Computed values

compound; system; functional; adsorption-induced vacuum level shift ΔE_vac (relative to the surface without adsorbate) [eV]
α-cristobalite SiO2(101) with 4.9 single silanols per nm²; intact adsorbed SnCl2, coverage 0.61 per nm²; r2SCAN on r2SCAN+rVV10 geometries; -0.02